Calculated properties

low-density amorphous InGaZnO4 (5.24 g/cm³), In atom (bonded to 4 O; 3.07 Å from the defect) at interstitial H (charge +1; as a hydroxyl; nearest metals Ga at 2.5 Å, Ga at 2.6 Å, Zn at 2.6 Å, In at 2.7 Å and Ga at 2.9 Å) | DFT (r2SCAN) (remark: not checked against measurements; a learned potential made the glass; without the cell's charged background, about 0.2 eV higher per unit of positive charge; with the core hole its sign may differ) | In 1s binding energy shift in the initial-state approximation, relative to the In mean in the pristine film: 0.13 eV | In 1s binding energy shift in the initial-state approximation, relative to the same atom without the defect: -0.04 eV